DFT results

When an O atom (bonded to 1 Ga and 3 Zn; 3.19 Å from the defect) at interstitial H (charge -1; as H on metal; nearest metals In at 2.0 Å, In at 2.0 Å, Zn at 2.6 Å, Zn at 3.0 Å and Ga at 3.2 Å) in amorphous multicomponent oxide with In, Ga and Zn cations in a mole ratio of 5:1:3 is calculated with r2SCAN meta-GGA (remark: not checked against measurements; a learned potential made the glass; usually not the lowest form at this charge; without the cell's charged background, about 0.2 eV higher per unit of positive charge; with the core hole its sign may differ), the initial-state chemical shift of the O 1s binding energy from its mean in the defect-free film is 0.64 eV and the ΔEB(O 1s, initial state) with respect to the same site in the defect-free cell is 0.00 eV.

We ran r2SCAN meta-GGA on an O atom (bonded to 3 In and 1 Ga; 3.02 Å from the defect) at an O vacancy holding one H (charge -1; as H on metal; the missing O was bonded to 2 In and 1 Ga; nearest metals Ga at 1.6 Å, In at 1.9 Å, In at 2.4 Å, In at 3.1 Å and Ga at 3.1 Å) in amorphous In-Ga mixed oxide with a molar In-to-Ga ratio of 2:1 (remark: not checked against measurements; a learned potential made the glass; metals trap two of the electrons, and in HSE06 such forms are almost never as stable as charge +1; without the cell's charged background, about 0.2 eV higher per unit of positive charge; with the core hole its sign may differ) and found that its initial-state chemical shift of the O 1s binding energy from its mean in the defect-free film is -0.14 eV and its ΔEB(O 1s, initial state) with respect to the same site in the defect-free cell is -0.09 eV.

When an O atom (bonded to 3 In and 1 Zn; 3.49 Å from the defect) at interstitial H (charge +1; as a hydroxyl; nearest metals In at 2.6 Å, Zn at 2.7 Å, In at 2.8 Å, Zn at 2.9 Å and In at 3.0 Å) in amorphous multicomponent oxide with In, Ga and Zn cations in a mole ratio of 1:2:1 is calculated with r2SCAN meta-GGA (remark: not checked against measurements; a learned potential made the glass; without the cell's charged background, about 0.2 eV higher per unit of positive charge; with the core hole its sign may differ), the initial-state chemical shift of the O 1s binding energy from its mean in the defect-free film is 0.01 eV and the ΔEB(O 1s, initial state) with respect to the same site in the defect-free cell is 0.14 eV.

We ran r2SCAN meta-GGA on an O atom (bonded to 1 In and 2 Ga; 2.84 Å from the defect) at interstitial H (charge -1; as a hydroxyl; nearest metals Ga at 2.3 Å, Ga at 2.4 Å, In at 2.7 Å, In at 2.8 Å and In at 3.0 Å) in amorphous In-Ga-Zn oxide (In:Ga:Zn = 2:3:1) (remark: not checked against measurements; a learned potential made the glass; metals trap two of the electrons, and in HSE06 such forms are almost never as stable as charge +1; includes a lasting rearrangement of the glass; without the cell's charged background, about 0.2 eV higher per unit of positive charge; with the core hole its sign may differ) and found that its initial-state chemical shift of the O 1s binding energy from its mean in the defect-free film is 0.61 eV and its ΔEB(O 1s, initial state) with respect to the same site in the defect-free cell is 0.26 eV.